Simulation summary

PBEsol predicts that KN8Ti6 [P21/m, no. 11] has a net magnetic moment μ of 0.0 Bohr magnetons per atom. r²SCAN predicts that Mg4NiO5 [C2/c] has a net magnetic moment μ of 0.0 Bohr magnetons per atom. r2SCAN+D4 predicts that CuSb2Te [R-3m] has a net magnetic moment μ of 0.0 Bohr magnetons per atom. r²SCAN gives ErSiZn [P63/mmc, no. 194] (remark: 4f moments left out) a net magnetic moment μ of 0.0 Bohr magnetons per atom. r2SCANh predicts that In7O24SbY8 [P-1, no. 2] has a net magnetic moment μ of 0.0 Bohr magnetons per atom. r2SCAN+D4 predicts that BiO2SSb [Pnma, no. 62] has a net magnetic moment μ of 0.0 Bohr magnetons per atom. HSEsol predicts that Cu11Hg6ZnSn5BTe24 [P1] has a net magnetic moment μ of 0.0 Bohr magnetons per atom. r2SCAN+rVV10 predicts that CaGa2Sb2 [R-3m] has a net magnetic moment μ of 0.0 Bohr magnetons per atom. r²SCAN gives N2Sc3Sn2 [R-3m, no. 166] a net magnetic moment μ of 0.0 Bohr magnetons per atom. r²SCAN predicts that K3AuO2 [Ibam] has a net magnetic moment μ of 0.0 Bohr magnetons per atom. r²SCAN gives O3SeSi2 [Ima2, no. 46] a net magnetic moment μ of 0.0 Bohr magnetons per atom. HSE06 predicts that Cs4BeGa3Ti3O12(AsO4) [P21] has a net magnetic moment μ of 0.0 Bohr magnetons per atom. PBEsol predicts that Al7Si17Ti12 [Amm2, no. 38] has a net magnetic moment μ of 0.0 Bohr magnetons per atom. r²SCAN gives O12Pt2W3 [Cmm2, no. 35] a net magnetic moment μ of 0.0 Bohr magnetons per atom. r²SCAN predicts that Ag8CuGa8GdHg14S32 [P1, no. 1] (remark: the magnetic order is undecided) has a net magnetic moment μ of 0.1 Bohr magnetons per atom. HSE06 gives HfB4O8 [C2/c] a net magnetic moment μ of 0.0 Bohr magnetons per atom. r2SCAN+rVV10 predicts that Be2TeSe [Pca21] has a net magnetic moment μ of 0.0 Bohr magnetons per atom. HSE06 predicts that ZnB2O4 [I-4] has a net magnetic moment μ of 0.0 Bohr magnetons per atom. r²SCAN predicts that BO4Pa [I41/amd, no. 141] has a net magnetic moment μ of 0.0 Bohr magnetons per atom. r²SCAN gives Co3FeSc2 [R-3m, no. 166] a net magnetic moment μ of 0.8 Bohr magnetons per atom. r²SCAN gives Co11Fe7 [Cmmm, no. 65] a net magnetic moment μ of 2.3 Bohr magnetons per atom. r²SCAN predicts that K2Li2S5Zn3 [I-4, no. 82] has a net magnetic moment μ of 0.0 Bohr magnetons per atom. r²SCAN predicts that AgMoS4Ta [Cmcm, no. 63] has a net magnetic moment μ of 0.0 Bohr magnetons per atom. r²SCAN gives Ag3PSe4 [Pmn21, no. 31] a net magnetic moment μ of 0.0 Bohr magnetons per atom. r²SCAN gives ordered ScAs0.5P0.5 [P4/nmm, no. 129] a net magnetic moment μ of 0.0 Bohr magnetons per atom. HSE06 predicts that BiGa16In7N24 [Pm, no. 6] has a net magnetic moment μ of 0.0 Bohr magnetons per atom. r²SCAN gives Al8La7O24Th [R32, no. 155] a net magnetic moment μ of 0.0 Bohr magnetons per atom. r2SCAN+rVV10 predicts that As8Bi22MoSe24Y [P1, no. 1] has a net magnetic moment μ of 0.1 Bohr magnetons per atom. r²SCAN gives O5Ti4 [I4/m, no. 87] a net magnetic moment μ of 0.0 Bohr magnetons per atom. r2SCAN+rVV10 gives Br6Na2Pa [Pnnm, no. 58] (remark: the magnetic order is undecided) a net magnetic moment μ of 0.1 Bohr magnetons per atom. r²SCAN predicts that Gd10Lu3Sc3O24 [R3] (remark: the magnetic order is undecided) has a net magnetic moment μ of 0.3 Bohr magnetons per atom. r2SCAN+rVV10 predicts that Mg2CdBe2Te5 [P21] has a net magnetic moment μ of 0.0 Bohr magnetons per atom.